wurtzite ZnO in P6_3mc, nearest-neighbor S_O–N_O pair, charge +2, spin 1/2, about C1 symmetry, nucleus: Zn with 3 O at 1.92 to 1.95 Å and 1 S at 2.33 Å, 3.24 Å from the atom with the most spin; PBEsol on HSE06 geometries (remark: the isotropic part lacks core polarization); isotropic ⁶⁷Zn hyperfine coupling a: -5.30 MHz; axial ⁶⁷Zn hyperfine coupling b (A∥ = a + 2b): 0.86 MHz